{"formula": "Cd2Hg2ZnTe5", "sg": "R3m", "case": "(11-20) surface, 9.3 Å film", "xc": "PBE", "electron affinity (EA) [eV]": 4.14}
{"formula": "Na6Cl5I", "sg": "Cmmm", "xc": "PBEsol", "a [Å]": 5.790, "cell length b [Å]": 17.16, "unit-cell parameter c [Å]": 5.783}
{"formula": "SnSiO4(010)", "sg": "Cmmm", "case": "9.7 Å film", "xc": "HSE06@PBE", "calculated minimum direct energy gap [eV]": 3.132}
{"formula": "PtNiGe2", "sg": "P21/m", "case": "(010) surface, 5.4 Å film", "xc": "LDA", "near-Fermi-level density of states (DOS, window half-width ≈ 0.2 eV) [states/eV per atom]": 0.518}